Computed values

With HISS, we obtain for a (110)-oriented monoclinic Zr$_{8}$N$_{3}$O$_{2}$ surface (No. 12) (5.5 Å film) (remark: doubtful: it includes the strain energy of another functional's geometry) a surface energy per unit area of 1.94 J/m^2.

With DFT-HSE06, we obtain for a neutral copper antisite on the aluminum site in cubic IrCuAl$_{2}$ (No. 225) (32-atom cell, from the pure elements) (remark: doubtful: it includes the strain energy of another functional's geometry) a formation energy of 0.99 eV.

With DFT-HSE06, we obtain for the (100) surface of W7Ag (Cmmm) (4.7 Å film) a density of electronic states g(E) within roughly 0.2 eV on either side of the Fermi level of 0.497 states/eV per atom.

With OFR2, we obtain for a neutral Sr vacancy in SrAgAl6 (P4/mmm) (32-atom cell) a density of electronic states g(E) within roughly 0.4 eV on either side of the Fermi level of 0.290 states/eV per atom.

Calculations on carbon at the oxygen position (5-fold site) in orthorhombic Ca$_{2}$SnO$_{4}$ (No. 55) (1 in 32) with DFT-PBEsol yield a substitutional energy of 8.93 eV.

With DFT-r2SCAN, we obtain for Pb substituting for Ag in HfZrAg (P4/nmm) (1 in 8) a substitutional energy of -0.14 eV.

With BEEF-vdW, we obtain for In substituting for Sn in Fe2CoSn (F-43m) (1 in 8) a density of electronic states g(E) within roughly 0.4 eV on either side of the Fermi level of 0.776 states/eV per atom, a degree of spin polarisation around E$_{F}$ of -36.46 %, a total spin magnetic moment of the cell of 44.68 μB and a maximum spin magnetic moment on a single atom of 2.723 μB.

Calculations on the (11-20) surface of Sc2AuGa3 (P3m1) (6.5 Å film) with r²SCAN+SOC yield a density of electronic states g(E) within roughly 0.2 eV on either side of the Fermi level of 0.716 states/eV per atom.

Calculations on HfGeO4 (P21212) with DFT-HSE06 yield a lattice parameter along the a axis of 4.602 angstrom, a cell length b of 5.013 angstrom, a c lattice constant of 5.508 angstrom, a theoretical density of 8.236 g/cm³, an average nearest-neighbor distance of 1.907 angstrom and a minimum atomic pair distance r$_{min}$ of 1.855 angstrom.

Calculations on the (100) surface of MgHfBi (P4/nmm) (8.7 Å film) with DFT-HSE06 yield an E$_{vac}$ − E$_{F}$ of 3.93 eV.

With DFT-r2SCAN, we obtain for tetragonal Rh$_{4}$Ni (No. 87) a density of electronic states g(E) within roughly 0.4 eV on either side of the Fermi level of 1.466 states/eV per atom.

With DFT-PBEsol, we obtain for hafnium at the zirconium position in orthorhombic ZrPd$_{3}$Ge$_{2}$ (No. 26) (1 in 4) a substitutional energy of 0.23 eV.

With SCAN+rVV10, we obtain for CaTi2O4-type MgAl$_{2}$O$_{4}$ a calculated maximum bandgap in the neighbourhood of the Fermi energy of 6.063 eV and a calculated E$_{LUMO}$ − E$_{HOMO}$ of 6.063 eV.

Calculations on Si substituting for Sb (5-fold site) in USb2 (P4/nmm) (1 in 16) with DFT-PBEsol yield a lattice parameter along the a axis of 4.238 angstrom, a c lattice constant of 8.433 angstrom, an average nearest-neighbor distance at the 5-coordinate dopant site of 3.019 angstrom and a ΔV/V (per-atom volumes) of -1.655 %.

With DFT-r2SCAN, we obtain for nitrogen at the oxygen position (2-fold site) in orthorhombic In$_{2}$TiO$_{5}$ (No. 63) (1 in 30) a total spin magnetic moment of the cell of 1 μB and a maximum spin magnetic moment on a single atom of 0.655 μB.

Calculations on chlorine at the sulfur position in NiAs-type NbS (1 in 18) with r²SCAN+SOC yield a density of electronic states g(E) within roughly 0.4 eV on either side of the Fermi level of 0.614 states/eV per atom.

Calculations on orthorhombic YAu$_{3}$ (No. 59) with WC yield a cell volume per atom of 19.4 Å³/atom.

Calculations on an isolated sheet of orthorhombic SnTeS$_{4}$ (No. 31) (1 layer) with TPSS yield an electron effective mass m* of 0.44 m0.

With DFT-HSE06, we obtain for a (10$\bar{1}$0)-oriented hexagonal Zr$_{2}$V$_{3}$Ru surface (No. 194) (9.0 Å film) (remark: doubtful: it includes the strain energy of another functional's geometry) a surface energy per unit area of 2.40 J/m^2.

With HSE03, we obtain for the (110) surface of Cr4Al (I4/m) (18.1 Å film) a calculated E$_{gap}$ of 0.00 eV.

Calculations on an isolated sheet of hexagonal Fe$_{2}$Ga$_{2}$S$_{5}$ (No. 194) (2 layers) with HISS (remark: not the ground state) yield a maximum spin magnetic moment on a single atom of 3.659 μB.

With DFT-HSE06, we obtain for a neutral strontium vacancy defect (site 3 of 3) in triclinic Sr$_{3}$Ga$_{3}$N$_{5}$ (No. 2) (44-atom cell, from the pure elements) a formation energy of 4.94 eV.

Calculations on a neutral aluminum antisite on the iridium site in orthorhombic Ti$_{3}$Ir$_{2}$NiInAl$_{2}$ (No. 38) (27-atom cell, from the pure elements) with DFT-r2SCAN yield a formation energy of 1.68 eV.

Calculations on tetragonal Ra$_{2}$LaMoO$_{6}$ (No. 139) with OFR2 yield a density of electronic states g(E) within roughly 0.4 eV on either side of the Fermi level of 0.412 states/eV per atom.